First-principles data

Q: What does r2SCAN+rVV10 give for an As atom (bonded to 3 H, and to Co of the surface) of intact adsorbed AsH3 on adsorbate-free CoSi2(111) cut to expose an intact Si-Co-Si sandwich layer (adsorbed at an areal density of 0.91/nm²)?
A: The r(As-H) is 1.51 Å, the d(As–Co_surf) is 2.29 Å and the vertical distance above the highest heavy atom of the adsorbate-free surface is 1.9 Å.

Q: What does RPBE on rescaled r2SCAN geometries give for an unsupported (0001) film with a thickness of 1.51 nm, made of Os (P63/mmc, No. 194) (7-atomic-layer-thick film) (remark: this method missed its lab check on elements' work functions)?
A: The work function is 5.17 eV.

Task: estimate the PBE0-D3(BJ)//ωB97X-D3(BJ) result for gaseous Al(SH) (name: (sulfanyl)aluminium) (remark: not checked against measurements).
Answer: vertical IE 8.47 eV, adiabatic IP 8.44 eV and electron affinity (vertical) 0.35 eV

Q: What does r2SCAN on r2SCAN+rVV10 geometries give for 2H-MoS2 (P63/mmc) with 12.5% of the Mo atoms replaced by Re (2.3×10²¹ cm⁻³) (ordered uncharged dopants in a bulk layered crystal, r2SCAN+rVV10-optimized lattice of the undoped material, spin-orbit effects ignored) (remark: not checked against measurements)?
A: The impurity scattering potential for electrons (rms matrix element times cell volume) at q = 1.14 Å⁻¹ and 0.02 eV from the conduction band edge is 17 eV Å³.